DFT results

bare Al(111), ordered monolayer of the amine C10H6F17N (R-NH2 → RNH2*, R = 1H,1H,2H,2H-perfluorodecyl), 2.42 molecules per nm², 1 per cell by optB88-vdW on rev-vdW-DF2 geometries (remark: this kind of calculation missed its lab check; such changes were mostly too negative; noisy by about 0.05 eV; a thicker slab binds a little more weakly) -> work function change upon coating -1.18 eV
ZrSi2 (Cmcm), Co migration by the vacancy mechanism, on Si's site, paired with a vacancy of Si, axes c < a < b by r2SCAN meta-GGA -> Bader charge on Co in the most stable configuration -1.24 e, μ(Co) in the lowest-energy state 0 μ_B, relaxation volume in the lowest-energy state -1.7 Å³, nearest cobalt-silicon separation in the lowest-energy state 2.20 Å
non-crystalline As2Se3, reaction As-As + HCl → As-Cl + H-As of one molecule with one As-As bond, d(As–As) = 2.48 Å for a single typical bond, attacked As: 2 Se, 1 As, leaving As: 2 Se, 1 As, at 97/102° to the bond by r²SCAN on r²SCAN+rVV10 geometries (remark: not checked against measurements; a learned potential made the glass) -> energy of the molecular precursor state relative to the gas-phase molecule plus the empty glass 0.08 eV
monoclinic hafnium dioxide, Nb–vacancy complex (Nb_Hf–V_Hf), charge -3, atom: O with 1 Nb at 1.85 Å and 1 Hf at 2.02 Å, 1.9 Å from the defect by HSE06 ΔSCF on r²SCAN geometries (remark: such values missed their lab check) -> O 1s BE shift referenced to the same crystallographic site in the pristine host -0.77 eV, O 1s BE shift referenced to the mean over O sites in the pristine host -1.03 eV
wurtzite aluminium nitride (No. 186), Mg–Y complex (Mg_Al–Y_Al), charge +1, spin 1, about C1 symmetry, nucleus: Al with 4 N at 1.85 to 1.91 Å, 1.91 Å from the atom with the most spin by r²SCAN on HSE06 geometries (remark: the isotropic part lacks core polarization) -> a_iso(²⁷Al) -12.2 MHz, ²⁷Al anisotropic hyperfine constant b (A∥ = a + 2b) 0.64 MHz
isolated slab with 5 metal-atom layers built from bulk P42/nmc ZrO2 in the (101) orientation, reference cell for hkl: 3.6 × 3.6 × 5.2 Å, adsorbate loading per face: 3 NH3 per 45 Å² by r²SCAN+rVV10 (remark: not checked against measurements; sensitive to the arrangement of H) -> ionisation potential shift relative to the clean slab (measured from the bulk valence band maximum, averaged over the two faces) -2.43 eV
rutile tin(IV) oxide (No. 136), Mg incorporated on the Sn sublattice (Mg_Sn), q = -1, spin 1/2, defects at 1×10²⁶ m⁻³, phonon-electron scattering omitted, mean over crystal directions by r²SCAN + T-matrix and Boltzmann transport (remark: this method missed its lab check on dopants that give free carriers; leaves out scattering by the defect's spin or reorientation; the change in the bonds probably reaches beyond the atoms calculated; sensitive to a small gap between the defect's levels) -> κ_L (300 K, defect mass perturbation only) 40.5 W m-1 K-1
a 5-atom Re cluster on bare ZrN(100), lowest flat-lying form by r²SCAN+rVV10 (remark: the flat form isn't level) -> shortest Re-Re distance in the cluster 2.36 Å, closest contact with a surface N atom 2.01 Å, Q_Bader of the cluster -1.17 e, Hirshfeld-partitioned net spin moment on the supported cluster 1.8 μ_B, binding energy of the cluster to the surface, relative to the free cluster in the same frozen geometry (positive if bound) 14.10 eV
otherwise H-covered Ge(001) with a (2×1) reconstruction, reaction Ga(CH3)3(g) → Ga(CH3)2* + CH3* (dissociative adsorption; Ga(CH3)2 goes to the Ge atom and CH3 to the Sn atom) at neighbouring atoms of two dimers in one row (bare Ge and bare Sn), lateral cell area of 2.56 nm² by HSE06-D3(BJ)//r²SCAN+rVV10 with a ωB97M-V cluster correction (remark: not checked against measurements) -> pre-reaction adsorption energy, negative when bound -0.73 eV, reaction energy relative to the separated reactants -2.09 eV
reaction Mo(CH2CHCH2)Cp(CO)2* → Mo(CH2CHCH2)(CO)2* + (Cp)* on Mo(321) precovered with 1.8 CH2CHCH2 per nm², lateral cell area: 1.67 nm² by rev-vdW-DF2 (remark: this method missed its lab check on clean surfaces' barriers; the layer rearranges into a higher form than its reference, and a lower one may exist; the search may have missed a lower arrangement of the layer) -> saddle-point energy with respect to the gaseous reactant -4.57 eV, TS energy shift, covered minus clean surface, gas-referenced 0.58 eV
fluorinated α-Al2O3(0001), θ(F) = 15.3 nm⁻², ligand transfer F* + TaCl5 → Cl* + TaFCl4, which hands Cl to a top Al atom (originally bonded to 3 O and 3 F), A = 1.37 nm² per surface cell by transition-state theory on rev-vdW-DF2//r²SCAN+rVV10 (remark: r2SCAN+rVV10 missed its lab check on barriers; a lower path may exist; a surface atom is also pulled from its site; the products lie above the transition state) -> log10(rate/s⁻¹) per free site, from the gas at 1 Torr and 150 °C -21.8, log10(rate/s⁻¹) per free site, from the gas at 1 Torr and 250 °C -17.4, log10(rate/s⁻¹) per free site, from the gas at 1 Torr and 350 °C -14.4, lg(k/s⁻¹) at 150 °C, reactant already adsorbed -12.4, lg(k/s⁻¹) at 250 °C, reactant already adsorbed -7.6, lg(k/s⁻¹) at 350 °C, reactant already adsorbed -4.3
bare ruthenium (0001) substrate, band of the bend of CH bonded to two C and Ru (the 6th highest in wavenumber of 6 such; 3 modes per cell) at the reacting site before the step C5H5* → C5H4* + H* (earlier: Cp is adsorbed alone), A_cell = 1.0 nm² by rev-vdW-DF2 (remark: not checked against measurements) -> IR band intensity per simulation cell (electric field along the surface normal) 14 km/mol